Simulation summary

m-HfO2, C-C pair (CO–CO), charge -1, at a 4-fold site of O and a 3-fold site of O, C1 symmetry, atom: the other of the defect's two C, with 1 C and 3 Hf as neighbours by r2SCAN -> single-atom (Einstein) wavenumber (stiffest axis, with all other atoms held) 849 cm-1, single-atom (Einstein) wavenumber (middle axis, with all other atoms held) 749 cm-1, single-atom (Einstein) wavenumber (softest axis, with all other atoms held) 384 cm-1
C in Fd-3m, Al on C's site, charge -1, no free-carrier scattering, 1e20 defects/cm³ by r2SCAN + T-matrix and Boltzmann transport (remark: this method missed its lab check on dopants that give free carriers) -> reduction of the lattice thermal conductivity at 300 K 67 %, added thermal resistivity at 300 K 0.86 m K/kW
Si(100)-(2×1):Cl with Cl–Si–Si–Cl dimers, O atom (in C4H8O; bonded to C, and to Si of the surface) of reacted butanal (inserted into a surface Si-Si bond), at a coverage of 0.85/nm² by HSE06 ΔSCF on r2SCAN+rVV10 geometries (remark: other products may be lower) -> core-level O 1s binding energy (from the vacuum level of the adsorbate-free surface, calibrated to one measured line) 537.15 eV
wz-Al0.75Sc0.25N:Ca,Si with 4.17% Ca and 4.17% Si as percentages of all cation sites, single-domain, fully relaxed Al32Sc12Si2Ca2N48 supercell, one special quasi-random structure by HSE06 (remark: not checked against measurements) -> piezoelectric constant e33 2.18 C/m², piezoelectric constant e31 -0.68 C/m², piezoelectric constant e15 -0.30 C/m², piezoelectric constant e31,f of a clamped film -1.81 C/m²
*Rh(CH2CHCH2) + *O → *Rh(CH2CHCH) + *OH on Rh(211) by optB88-vdW//rev-vdW-DF2 (remark: the same calculation in rev-vdW-DF2 missed its lab check) -> activation barrier from the separately adsorbed reactants 1.25 eV
pseudomorphic Ge0.875Sn0.125(001)-2×1 on the Ge lattice (−1.9% strain), with co-adsorbed H on sites surrounding the reaction site, reaction Cl* + H* → HCl(g) (recombinative desorption) at neighbouring atoms of two dimers in one row (Ge-Cl and Ge-H), cell cross-section 2.56 nm² parallel to the surface by transition-state theory on r2SCAN+rVV10 (remark: this method missed its lab check on barriers; one random arrangement of the alloy; the products lie above the transition state; the saddle may be that of another motion) -> log10 of the rate constant of crossing the barrier in s⁻¹ (300 °C) -4.4, log10 of the rate constant of crossing the barrier in s⁻¹ (400 °C) -1.8, log10 of the rate constant of crossing the barrier in s⁻¹ (500 °C) 0.2
Al(C2H5)3 adsorbed on Al-terminated θ-CuAl2(001) precovered with 2.2 acac per nm², 1.83 nm² cell, acac: acetylacetonate by rev-vdW-DF2 (remark: this method missed its lab check on clean surfaces; the surface itself rearranges; the layer rearranges into a higher form than its reference, and a lower one may exist; the layer has a lower arrangement that the search missed; the clean surface's cell may differ in width; it binds differently on the clean surface) -> change in adsorption energy from the clean surface (positive if weaker) 0.39 eV
clean W(110) surface, reaction HfCp(NMe2)3 → C11H22HfN3* + H* (by C-H scission; HfCp(NMe2)3 = (cyclopentadienyl)tris(dimethylamido)hafnium) at a full inhibitor layer of hexafluoroacetylacetone (enol) (bound by Hhfac → C5HO2F6* + ½ H2; 2.0 per nm²), A = 1.48 nm², P = 10 Pa by transition-state theory on optB88-vdW//r2SCAN+rVV10 (remark: not checked against measurements; with estimated vibrations) -> Arrhenius activation energy of the reaction from the adsorbed state (250 °C) 0.40 eV, log10 of the rate constant of the reaction from the adsorbed state in s⁻¹ (250 °C) 4.3, log10 of the reaction probability per collision (250 °C) -4.6
gas-phase reaction HfCl4(C2H4) → HfCl4 + C2H4 by CCSD(T)//PBE0-D3(BJ) (remark: not checked against measurements) -> bond dissociation enthalpy at 298 K 14.9 kJ/mol
gas-phase dissociation Sn(nBu)Cl3⁻ → Sn(nBu)Cl2 + Cl⁻ by ωB97M-V//ωB97X-D3(BJ) (remark: not checked against measurements) -> dissociation energy at 0 K 1.93 eV
anion dissociation (SiO2⁻ → SiO + O⁻, gas phase) by ωB97M-V//ωB97X-D3(BJ) (remark: not checked against measurements) -> dissociation energy at 0 K 4.78 eV
dissociation of adsorbed Al(CH2CHCH2) into Al* and CH2CHCH2* on Al/Co-terminated CoAl(110) by optB88-vdW//rev-vdW-DF2 (remark: this method puts whole depositions too far uphill) -> reaction energy (each species adsorbed separately) 0.12 eV